Zn2GeSiN4 [Pc], +0.75% biaxial strain in the (001) plane | PBE+D3 | calculated direct band gap 2.730 eV
TiHf3SSe7, 2D slab | LAK | calculated direct band gap 0.514 eV
Sn3PbO4 [Cm] | r2SCAN0 | calculated direct band gap 3.157 eV
TaBiBa2S6 [Fm-3m], under 4 GPa | DFT-PBE | calculated direct band gap 1.090 eV
rhombohedral double perovskite BiBa2SbO6, (10-10) biaxial strain, ε = -1.6% | HSE06@PBE | calculated direct band gap 4.108 eV
Al4P2AsSb [Cm] | GLLB-SC | calculated direct band gap 1.668 eV
ZnCdO2 [P3m1] | DFT-HSE06 | calculated direct band gap 1.474 eV
InNaI2O6 [Pc], (001) biaxial strain, ε = -1.5% | HSE06@PBE | calculated direct band gap 1.821 eV